Calculated properties

Q: What does r2SCAN meta-GGA give for Pd4Si (Cmmm)?
A: The shear modulus is 57 GPa and the Young's modulus is 154 GPa.
In the lab, Pd4Si (amorphous) shows a shear modulus of 35.5 GPa (293 K) and a Young's modulus of 87 GPa.

Q: What does DFT (PBEsol) give for Rb<sub>3</sub>BaNb<sub>4</sub>P<sub>8</sub>O<sub>32</sub> (C2/m)?
A: The shear modulus is 24 GPa and the Young's modulus is 58 GPa.

Q: What does r²SCAN+rVV10 give for Cu2ZnSnTe3Se (P1)?
A: The shear modulus is 25 GPa and the Young's modulus is 65 GPa.

Q: What does r2SCAN meta-GGA give for normal spinel SnMg<sub>2</sub>O<sub>4</sub> (Fd-3m)?
A: The shear modulus is 73 GPa and the Young's modulus is 190 GPa.

Q: What does DFT (PBEsol) give for Ga<sub>2</sub>Sc<sub>7</sub>Te<sub>2</sub> (Imm2)?
A: The shear modulus is 41 GPa and the Young's modulus is 104 GPa.

Task: estimate the r²SCAN+rVV10 result for Mg<sub>12</sub>Ba (I4/mmm).
Answer: shear modulus 25 GPa and Young's modulus 61 GPa

Task: estimate the r2SCAN meta-GGA result for HfTaN (P-3m1).
Answer: shear modulus 115 GPa and Young's modulus 298 GPa

Q: What does r2SCAN meta-GGA give for Ni<sub>2</sub>Lu<sub>7</sub>Te<sub>2</sub> (Imm2)?
A: The shear modulus is 37 GPa and the Young's modulus is 93 GPa.

Task: estimate the r2SCAN meta-GGA result for Pt<sub>3</sub>P<sub>2</sub>S<sub>8</sub> (P-3m1).
Answer: shear modulus 7 GPa and Young's modulus 18 GPa

Q: What does r2SCAN meta-GGA give for AlY<sub>3</sub>O<sub>6</sub> (Cmc2<sub>1</sub>)?
A: The shear modulus is 71 GPa and the Young's modulus is 184 GPa.

Q: What does DFT-LDA give for W<sub>3</sub>B<sub>2</sub> (P4/mbm)?
A: The shear modulus is 195 GPa and the Young's modulus is 497 GPa.

Task: estimate the r2SCAN meta-GGA result for ordered BeTe<sub>0.6</sub>Se<sub>0.4</sub> (C2).
Answer: shear modulus 48 GPa and Young's modulus 115 GPa